Computed values

## Si(100)-(2×1) with coadsorbed NH2 and H (one pair per dimer, all NH2 along one edge of the dimer row), band of the Si-H stretch of SiH bonded to three Si (3 modes per cell) at the reacting site before the step N-H* + HfCl4 → N-HfCl3* + HCl, in-plane cell area of 1.2 nm²
rev-vdW-DF2 results
remark: not checked against measurements
infrared intensity per cell for polarization perpendicular to the surface: 64 km/mol

## a-SiO2 with 4.1 surface OH sites per nm², band of the bend of OH bonded to Si (the highest in wavenumber of 4 such; one mode per cell) at the reacting site before the step O-H* + HfCl4 → O-HfCl3* + HCl, in-plane cell area of 1.5 nm²
PBEsol results
remark: not checked against measurements; one small patch, and a learned potential made the glass
infrared intensity per cell for polarization perpendicular to the surface: 20 km/mol

## (0001) face of beta-Si3N4 carrying 6.0 NH2 sites and 6.0 NH sites per nm², band of the less bonded N-H stretch of hydrogen-bonded NH2 bonded to Si (one mode per cell) at the reacting site after the step N-H* + Hf(NMe2)4 → N-Hf(NMe2)3* + HNMe2, in-plane cell area of 1.5 nm²
PBEsol results
remark: not checked against measurements; the product may have lower forms
infrared intensity per cell for polarization perpendicular to the surface: 24 km/mol

## hydroxylated m-HfO2(-111) with 2.3 terminal and 2.3 bridging OH groups per nm², band of the bend of OH bonded to two Hf (mixed with the skeletal bend at OH bonded to two Hf; symmetric Hf-O stretch of OH bonded to two Hf; the 5th highest in wavenumber of 5 such; 2 modes per cell) at the reacting site after the step O-H* + HfCl4 → O-HfCl3* + HCl, in-plane cell area of 1.3 nm²
r2SCAN+rVV10 results
remark: not checked against measurements; the product may have lower forms; less sure, as it couples to atoms that were held
infrared intensity per cell for polarization perpendicular to the surface: 23 km/mol